Calculated properties

PBE predicts that MoTaS4 in P-6m2, No. 187 (remark: doubtful: it includes the strain energy of another functional's geometry) has a formation energy from the elements of -1.03 eV per atom. optB88-vdW predicts that GaNbO4 in P-4m2, No. 115 has a formation energy from the elements of -2.51 eV per atom. PW91 gives TaNbW2 in F-43m, No. 216 a formation energy from the elements of -0.07 eV per atom. r2SCAN gives TiWO5 in Pmn21, No. 31 a formation energy from the elements of -2.66 eV per atom. PET-OMat-S (machine-learned potential) gives TlGaSeTe in P3m1, No. 156 (remark: doubtful: it includes the strain energy of another functional's geometry) a formation energy from the elements of -0.24 eV per atom. r2SCAN+rVV10 gives CaPbTi2O6 in Pmm2 (remark: doubtful: it includes the strain energy of another functional's geometry) a formation energy from the elements of -3.07 eV per atom. LDA predicts that PdIr2Si3 in P4mm, No. 99 has a formation energy from the elements of -0.55 eV per atom. r2SCAN predicts that BaSrZr2O6 in Cmmm has a formation energy from the elements of -3.63 eV per atom. MACE-MPA-0 (machine-learned potential) gives a 2D slab of TiPO3 a formation energy from the elements of -2.07 eV per atom. PBE predicts that MnCdO2 in P4/mmm, No. 123 (remark: not the ground state) has a formation energy from the elements of -1.09 eV per atom. TPSS predicts that ScPb2BiO6 in Amm2, No. 38 has a formation energy from the elements of -1.66 eV per atom. revTPSS gives ferroselite (FeSe2) (remark: doubtful: it includes the strain energy of another functional's geometry) a formation energy from the elements of -0.37 eV per atom. In experiments on it, the formation enthalpy is -108.7 kJ/mol (298 K). WC gives CaIn2C2 in P2/m, No. 10 a formation energy from the elements of 0.84 eV per atom. MACE-MPA-0 (machine-learned potential) predicts that monoclinic GaAlO3 in C2/m, No. 12 has a formation energy from the elements of -2.57 eV per atom. LDA gives Co3PdSi4 in R3, No. 146 a formation energy from the elements of -0.63 eV per atom. LDA predicts that TaWS2Se2 in P3m1 (remark: doubtful: it includes the strain energy of another functional's geometry) has a formation energy from the elements of -0.92 eV per atom. PBEsol predicts that Y2Sc2GaN5 in I4/mmm, No. 139 (remark: doubtful: it includes the strain energy of another functional's geometry) has a formation energy from the elements of -1.55 eV per atom. WC gives Zn4S3Te in P3m1, No. 156 (remark: doubtful: it includes the strain energy of another functional's geometry) a formation energy from the elements of -0.66 eV per atom. r2SCAN gives Zr4Al2CN in P-3m1, No. 164 (remark: doubtful: it includes the strain energy of another functional's geometry) a formation energy from the elements of -1.00 eV per atom. PBEsol gives CsCuSe2 in Cmcm, No. 63 a formation energy from the elements of -0.53 eV per atom. r2SCAN gives W2MoO9 in Cmmm, No. 65 (remark: doubtful: it includes the strain energy of another functional's geometry) a formation energy from the elements of -2.19 eV per atom. PET-MAD-S 1.6 (machine-learned potential) gives Ga2SbCl in R-3m, No. 166 a formation energy from the elements of -0.18 eV per atom. PBE+D3(BJ) predicts that WAsI in P-6m2, No. 187 has a formation energy from the elements of 0.31 eV per atom. PET-MAD-S 1.6 (machine-learned potential) gives In3Al3NSb5 in P3m1, No. 156 a formation energy from the elements of 0.01 eV per atom. PET-OMat-S (machine-learned potential) gives AuAlTe2 in R3m, No. 160 a formation energy from the elements of -0.23 eV per atom. PBEsol gives TiSi3C4 in P-4m2 a formation energy from the elements of -0.14 eV per atom. LDA gives W2GeSi3 in Aem2, No. 39 a formation energy from the elements of -0.31 eV per atom. PBEsol predicts that La2TiAlS6 in P4/mmm, No. 123 has a formation energy from the elements of -1.55 eV per atom. PBEsol predicts that W3MoB8 in P3m1, No. 156 (remark: doubtful: it includes the strain energy of another functional's geometry) has a formation energy from the elements of -0.41 eV per atom. LAK predicts that KLiCu2Te2 in P-3m1, No. 164 (remark: doubtful: it includes the strain energy of another functional's geometry) has a formation energy from the elements of -0.62 eV per atom. PBEsol predicts that Hf2TiNbSi4 in Pmmm, No. 47 has a formation energy from the elements of -0.51 eV per atom. PBE gives Mg4In2SbAs in P4/mmm (remark: doubtful: it includes the strain energy of another functional's geometry) a formation energy from the elements of -0.12 eV per atom.